When ordered Cs0.5Rb0.5HTe (P2_1/m, no. 11) ((2+2) SL) is calculated with SevenNet-0 (machine-learned potential), the atomic volume is 36.8 Å³ per atom.
We ran r2SCAN on Rh2MnYLa (Pmmn, no. 59) ((2+2) SL) and found that its atomic volume is 21.4 Å³ per atom.
When CoCr3NbTa (P2/c, no. 13) ((2+2) SL) is calculated with PBEsol, the mean bond length at the Nb site for 16-fold coordination is 2.856 Å and the mean bond length at the Ta site for 16-fold coordination is 2.852 Å.
When Ni5Mn (Amm2, no. 38) is calculated with r2SCAN+rVV10, the magnetization M is 1.20 μB/atom.
When Co2FeGe (Fm-3m) is measured, the saturation moment per atom is 1.48 μB (Heusler). We ran LDA on Heusler Co2FeGe and found that its magnetization M is 1.40 μB/atom.
When Ir2VSi3 (R3m, no. 160) is calculated with PBEsol, the formation enthalpy is -0.60 eV atom⁻¹.
Experimentally, ZrSiO4 (I41/amd) has a refractive index of 1.923 (zircon, at 589 nm, approximate). When zirconium orthosilicate (I4_1/amd, no. 141) is calculated with HSE06+BSE, the binding energy Eb of the lowest-energy direct exciton is 0.908 eV, the energy of the lowest optically active exciton is 5.887 eV and the index of refraction at 589 nm (excitons included) is 2.010.
When Co2PtNi3 (P3m1) is calculated with LDA, the density of states N(E) averaged over approximately EF ± 0.4 eV is 1.323 states/eV per atom, the spin polarization P close to the Fermi level is -60.92 % and the largest single-site spin moment (m_max) is 1.735 μ_B.
When In4HgSeS2 (P2/m) is calculated with PBEsol, the atomic volume is 23.4 Å³ per atom.
We ran r2SCAN on ordered Ba0.5Ca0.5Mg2Sb2 (Cmmm, no. 65) ((1+1) SL) and found that its median of the optical transition energies is 3.334 eV.
We ran MACE-MPA-0 (machine-learned potential) on SnPbBiSbO4Cl2 (Cm) (2 + 2 superlattice) and found that its bulk modulus K is 41 GPa.
We ran r2SCAN on ordered CdSe0.25Te0.75 (R3m, no. 160) and found that its median of the optical transition energies is 4.805 eV.
When Sc4Mn4Si3Ge (Pm) is calculated with r2SCAN, the density of states N(E) averaged over approximately EF ± 0.4 eV is 0.700 states/eV per atom, the spin polarization P close to the Fermi level is -25.75 % and the largest single-site spin moment (m_max) is 3.712 μ_B.
We ran PBEsol on InCo2S2 (I4/mmm, no. 139) and found that its ρ_calc is 5.982 g/cc, its average nearest-neighbor distance is 2.382 Å, its length of lattice vector a is 3.626 Å and its mean bond length at the Co site for 4-fold coordination is 2.176 Å.
When Ni6PdCoGe4 (P4mm, no. 99) ((1+1) SL) is calculated with r2SCAN, the atomic volume is 12.4 Å³ per atom.
As measured, Ag (Fm-3m) has a bulk modulus of 100 GPa (approximate value). When hcp elemental silver (P6_3/mmc, no. 194) is calculated with PBEsol, the bulk modulus K is 118 GPa.
We ran LDA on TiHf2N (Cmmm, no. 65) and found that its atomic volume is 15.6 Å³ per atom.
We ran optB88-vdW on Zr3Ru2Ir (P4/mmm) (remark: doubtful: it includes the strain energy of another functional's geometry) and found that its formation enthalpy is -0.77 eV atom⁻¹.
When CuRbC2 (P4_2/mmc, no. 131) is calculated with PBEsol, the median of the optical transition energies is 4.246 eV.
We ran MACE-MPA-0 (machine-learned potential) on ordered BaZn2Si1.5Ge0.5 (Amm2, no. 38) and found that its elastic-constant Debye temperature TD is 299.8 K.
When CoSmGe (P4/nmm, no. 129) is calculated with PBEsol+DMFT, the largest persistent d-electron local moment in the paramagnet is 0.270 μ_B, the maximum instantaneous local moment of a d shell is 1.437 μ_B and the effective mass enhancement is 1.299.
When Cr4Fe2AlGa (Pmmn) (2 + 2 superlattice) is calculated with r2SCAN, the density of states N(E) averaged over approximately EF ± 0.4 eV is 0.727 states/eV per atom.
When Fe4Ni2AlGa (P-4m2) (2 + 2 superlattice) is calculated with PBEsol, the formation enthalpy is -0.24 eV atom⁻¹.
We ran PBEsol on ordered LuTa0.5Nb0.5O4 (C2, no. 5) ((1+1) SL) and found that its formation enthalpy is -3.25 eV atom⁻¹.
When LiScS2 (P3m1) is calculated with PBEsol, the atomic volume is 17.6 Å³ per atom.
We ran PBEsol on Cu3Ni4Mn (P4/mmm, no. 123) and found that its formation enthalpy is 0.00 eV atom⁻¹.
When MAX-phase V2CGe is calculated with r2SCAN, the atomic volume is 11.7 Å³ per atom.
We ran r2SCAN on CuPd2Hf (P4/mmm, no. 123) and found that its atomic volume is 15.4 Å³ per atom.
When ordered Sn0.5Ge0.5O2 (Cmmm, no. 65) is calculated with WC (remark: doubtful: it includes the strain energy of another functional's geometry), the formation enthalpy is -1.70 eV atom⁻¹.
We ran mBEEF on ScBi (P63/mmc) (remark: doubtful: it includes the strain energy of another functional's geometry) and found that its formation enthalpy is -0.78 eV atom⁻¹.
We ran optB88-vdW on W2MnMgO8 (P2, no. 3) ((1+1) SL) (remark: not the ground state) and found that its magnetization M is 0.42 μB/atom.
We ran MS-PBEl on ordered Ta2.5Nb2.5Mn (Pmmm, no. 47) ((1+1) SL) (remark: doubtful: it includes the strain energy of another functional's geometry) and found that its formation enthalpy is -0.01 eV atom⁻¹.